DFT results

According to WC, Sc2MoO6 (scandium molybdenum oxide) (space group P42/mnm) (remark: doubtful: it includes the strain energy of another functional's geometry) has a formation energy of -2.96 eV atom⁻¹.

At the SevenNet-l3i5 (machine-learned potential) level, MgSiPAs (space group Cc) shows a formation energy of -0.37 eV atom⁻¹.

According to hybrid DFT (HSE06), Ta3W4N7 (tantalum tungsten nitride) (space group P-6m2) has a formation energy of -0.53 eV atom⁻¹.

At the hybrid DFT (HSE06) level, the Mg-Y-Pt compound MgYPt2 (space group P4/mmm) (remark: doubtful: it includes the strain energy of another functional's geometry) shows a formation energy of -1.14 eV atom⁻¹.